Simulation summary

When the gas-phase dissociative ionization e⁻ + B(CH2tBu)Cl2 → BCl2 + CH2tBu⁺ (rearranged) + 2 e⁻ is calculated with CCSD(T)//ωB97X-D3(BJ) (remark: not checked against measurements), the 0 K thermochemical threshold energy is 11.01 eV.
We ran CCSD(T)//ωB97X-D3(BJ) on the reaction TaF4(NH2)(g) + e⁻ → TaF4(g) + NH2⁻(g) (remark: not checked against measurements) and found that its 0 K thermochemical threshold energy is 3.50 eV.
When the gas-phase dissociative electron attachment e⁻ + W(CO)4(py) → W(CO)4⁻ + pyridine (py: pyridine) is calculated with PBE0-D3(BJ)//ωB97X-D3(BJ) (remark: not checked against measurements), the 0 K thermochemical threshold energy is -0.25 eV.
When the gas-phase dissociative ionization e⁻ + IrCp(CO)(thf) → IrCp(thf)⁺ + CO + 2 e⁻ (thf: tetrahydrofuran) is calculated with PBE0-D3(BJ)//ωB97X-D3(BJ) (remark: not checked against measurements), the 0 K thermochemical threshold energy is 8.29 eV.